Computed values

Within PBEsol, N substituting for O (2-fold site) in NaBiHf2O6 (space group R3) (1 in 18) is found to have a total spin magnetic moment of the cell of 1 μB and a largest single-site spin moment (m$_{max}$) of 0.377 μB.
$\mathrm{As_{Ge}}$ (5-fold site) in ZrNi$_2$Ge$_3$ (space group I4/mmm) (1 of 12 replaced) was studied in LDA, where its electronic density of states near the Fermi level (within about 0.4 eV) equals 0.398 states/eV per atom.